Simulation summary

[LDA (VWN)] Ru3RhAl4 [P4/mmm, #123], P4/mmm order with 50% unlike pairs (remark: doubtful: it includes the strain energy of another functional's geometry): energy relative to the Im-3m order = -4.149 meV/atom
[LDA] CsRb3Au4 [P4/mmm, #123], P4/mmm order with 33% unlike pairs: energy relative to the Im-3m order = -4.425 meV/atom
[EAM (force field)] Fe4Co3Ni [P4/mmm], P4/mmm order with 50% unlike pairs: energy relative to the Im-3m order = 0.153 meV/atom